First-principles data

Within DFT (PBE), a Ca dopant on an Y site (CaY) in scheelite-type CrYO₄ (substituted fraction x = 1/4) is found to have an energy of substitution of 1.64 eV.
Within revTPSS, an As dopant on a S site (AsS) in Mg₃SSeTe (Imm2, No. 44) (substituted fraction x = 1/5) (remark: doubtful: it includes the strain energy of another functional's geometry) is found to have an energy of substitution of 2.94 eV.
An Al dopant on a Fe site (AlFe) (site 1 of 3) in Fe₃O₄ (F4̄3m, No. 216) (substituted fraction x = 1/12) was studied in DFT (PBE) (remark: doubtful: it includes the strain energy of another functional's geometry), where its energy of substitution equals -4.31 eV.
Within r²SCAN+D3(BJ), an As dopant on a S site (AsS) (site 1 of 3) in ZrHf₂S₆ (P3̄m1, No. 164) (substituted fraction x = 1/24) is found to have an energy of substitution of 3.04 eV.